volume diffusion of silicon in iridium by RPBE (remark: the same calculation in r2SCAN missed its lab check) → Em of the substitutional Si–Ir vacancy pair 1.57 eV